Task: estimate the r2SCAN+rVV10 result for the etch step (*Ge)2(*GeH)Ge• + C2F6(g) → (*Ge)2(*GeH)GeF + CF3(CF2)(g) (the dangling bond taking F from C2F6) on (2×1) Ge(100) with one hydrogen atom chemisorbed on each atom of the surface dimers (cell area 1.28 nm²) (remark: its k-points omit Γ, so the gap may be too wide).
Answer: E_HOMO − E_vac of the slab before reaction -4.93 eV, pre-reaction lowest unoccupied energy level of the slab with respect to vacuum -4.18 eV and vacuum-referenced energy of the slab's highest occupied state after reaction and desorption of any volatile product -5.22 eV